DFT results

NbCo (Pnma, No. 62); r2SCAN+rVV10; density of states within about 0.2 eV of the Fermi level 0.601 states/eV per atom
In4P3As, (11-20)-oriented slab, about 10 Å thick ({110} on the underlying cubic axes); r2SCAN+D4; ionization energy 5.30 eV
BaRuIrGe2 (I-4m2, No. 119); vdW-DF2; density of states within about 0.2 eV of the Fermi level 0.409 states/eV per atom
Ta2MoWSi2C6 (Cm); DFT (PBEsol); density of states within about 0.4 eV of the Fermi level 0.403 states/eV per atom; shear modulus (Hill average) 76.54 GPa; Young's modulus (Hill average) 205.9 GPa; highest zone-centre vibration of the computed cell 746.8 cm⁻¹; energy of mixing from TaMoSiC3 and TaWSiC3 in the P3m1 structure -1.851 meV/atom; Poisson's ratio (Hill average) 0.345
IrCoNiAl3 (Amm2), (010) surface, 6.2 Å film; r2SCAN meta-GGA; surface energy 2.01 J/m2
LaAu7Zn5 (C2, No. 5); DFT (PBEsol); density of states within about 0.4 eV of the Fermi level 0.362 states/eV per atom
Ca6GeO8 (Fm-3m, No. 225), Ge_i⁰ center, 30-atom cell; DFT-LDA; net spin moment of the cell 0.002 μB; largest spin moment on one atom 0.001 μB
Na2Li2ZrS4 (C2/m); DFT (PBEsol); computed band gap 1.26 eV